| Crystal | Case | Method | Remark | (+2/+1) charge transition level above the VBM [eV] | (+1/0) charge transition level above the VBM [eV] | (0/−1) charge transition level above the VBM [eV] | (+1/−1) charge transition level above the VBM [eV] |
|---|---|---|---|---|---|---|---|
| amorphous Al2O3 | Ta on Al's site, mean over sites | r²SCAN | the same calculation in HSE06 failed its lab check; a learned potential made the glass | 2.43 | 3.23 | 3.81 | 3.52 |